| Compound | Case | Method | Remark | Segregation energy from a substitutional site in bulk Rh (negative if bound) (most stable site) [eV] |
|---|---|---|---|---|
| platinum impurity at the CSL Σ3 (112)[1-10] symmetric tilt boundary in face-centred cubic rhodium | one solute atom per 0.71 nm² | PBEsol | the same calculation in r2SCAN missed its lab check | -0.11 |